First-principles data

formula	symmetry	method	calculated E_g [eV]
trigonal RbCsZn₂As₂	P3̄m1, trigonal	hybrid DFT (HSE06)	0.97